When cubic Mg₂₄Lu₅ [I4̄3m] is calculated with DFT-r2SCAN, the magnetic moment is 0.02 μB/atom.